Calculated properties

Ta2N (space group P-31m) was studied in optPBE-vdW, where its electronic density of states near the Fermi level (within about 0.2 eV) equals 0.359 states/eV per atom.
NiBa$_{2}$As$_{2}$ (space group I4/mmm, #139) was studied in GGA-PBEsol, where its formation enthalpy equals -0.57 eV/atom.
CuInTlCl$_{2}$Br$_{2}$ (space group I4mm, #107) was studied in WC, where its electronic density of states near the Fermi level (within about 0.4 eV) equals 0.442 states/eV per atom and its ΔE relative to the Cmcm configuration equals -0.542 meV atom⁻¹.
Pt$_{2}$La$_{3}$CaSi$_{2}$ (space group Pm, #6) was studied in r²SCAN, where its electronic density of states near the Fermi level (within about 0.4 eV) equals 0.681 states/eV per atom.
Rh4CuAl3 (space group R-3m) (+0.5% uniaxial strain along [1-100]) was studied in GGA-PBEsol, where its V/N equals 13.0 Å³/atom.
Within optPBE-vdW, SrCuNiP2 (space group C2) is found to have an electronic density of states near the Fermi level (within about 0.4 eV) of 0.349 states/eV per atom.
Mo$_{7}$Ta (space group P4/mmm, #123) was studied in PET-MAD-S 1.6 (machine-learned potential), where its VRH shear modulus G equals 95.65 GPa, its Hill-averaged Young's modulus equals 242.7 GPa, its elastic stiffness c11 equals 301.5 GPa, its elastic stiffness c12 equals 115.1 GPa, its elastic stiffness c13 equals 108.0 GPa and its elastic stiffness c33 equals 310.2 GPa.
Within SOGGA11-X, Ga$_{3}$In$_{2}$As$_{4}$Sb (space group R3m, #160) is found to have a computed minimum direct band gap of 1.538 eV.
Within r²SCAN, AlHfS$_{2}$ (space group R$\bar{3}$m, #166) is found to have an electronic density of states near the Fermi level (within about 0.2 eV) of 0.395 states/eV per atom, a VRH shear modulus G of 36.44 GPa, a Hill-averaged Young's modulus of 82.06 GPa, an elastic stiffness c11 of 104.2 GPa, an elastic stiffness c12 of 22.37 GPa and an elastic stiffness c13 of -10.59 GPa.
Within MS1, CrAgBaTe$_{3}$ (space group P2$_{1}$/m, #11) (ISPIN = 1) (remark: doubtful: it includes the strain energy of another functional's geometry) is found to have an energy referenced to the state obtained from a ferromagnetic (FM) initial guess of 2197 meV per Cr atom.
MgCd5Se6 (space group C222) was studied in HSE, where its computed band gap equals 1.82 eV.
Within rev-vdW-DF2, Nb$_{3}$TiCN$_{3}$ (space group R3m, #160) (-3% equibiaxial strain in (10$\bar{1}$0)) is found to have an electronic density of states near the Fermi level (within about 0.2 eV) of 0.363 states/eV per atom.
Within GGA-PBEsol, V2Pt3Zn (space group P4/mmm) is found to have a V/N of 13.8 Å³/atom.
Within BEEF-vdW, CoCuIn (space group I4mm) is found to have an elastic stiffness c13 of 106.2 GPa, an elastic stiffness c33 of 134.5 GPa, an elastic stiffness c44 of 68.57 GPa, a ν$_{H}$ of 0.341, a longitudinal sound speed in the polycrystalline material of 4.393 km/s and a transverse acoustic velocity v$_{T}$ in polycrystalline form of 2.158 km/s.
Within r²SCAN, Ga$_{2}$InY$_{2}$As$_{5}$ (space group I4mm, #107) is found to have a V/N of 22.4 Å³/atom.
Within r²SCAN, lanthanum titanium trioxide (space group Imma, #74) (at the lattice parameters of LaGaO$_{3}$) is found to have a Debye temperature derived from elastic moduli of 300.7 K.